{"compound": "ZrNbWN3", "space_group": "P-3m1", "method": "PBEsol", "phonon-limited resistivity at 300 K [μΩ cm]": 59.6}
{"compound": "In5NP4", "space_group": "R3m", "system": "-3% uniaxial strain along [0001]", "method": "HISS", "calculated smallest direct gap [eV]": 0.524, "energy relative to the unstrained cell [meV/atom]": 9.158, "uniaxial stress, positive in tension [GPa]": -4.257}
{"compound": "CdHe2SnF6", "space_group": "Fm-3m", "method": "r2SCAN", "static dielectric constant": 5.0}
{"compound": "CdSn2Se2Te", "space_group": "P3m1", "system": "-1.5% biaxial strain in the (0001) plane", "method": "PET-MAD-S 1.6 (machine-learned potential)", "lowest optical phonon at the zone centre (negative if imaginary) [cm⁻¹]": 45.11}
{"compound": "PbCdSnS3", "space_group": "P3m1", "method": "vdW-DF3-opt1", "volume [Å³/atom]": 23.2}
{"compound": "RbCdClBr2", "space_group": "P2_1/m", "system": "+1.5% biaxial strain in the (001) plane, other dimensions held", "method": "LDA", "energy relative to the unstrained cell [meV/atom]": 2.159, "mean in-plane stress, positive in tension [GPa]": 0.731}
{"compound": "Ti2VSi2", "space_group": "P4/mbm", "method": "MACE-MPA-0 (machine-learned potential)", "volume [Å³/atom]": 14.6}
{"compound": "K3Na6As2P", "space_group": "Immm", "system": "-1.5% biaxial strain in the (010) plane", "method": "r2SCAN", "calculated smallest direct gap [eV]": 1.410}